First-principles data

AuCuSbBi (space group P3m1)
functional: PET-OMat-S (machine-learned potential)
lowest zone-center optical phonon frequency (negative if imaginary): 53.55 cm-1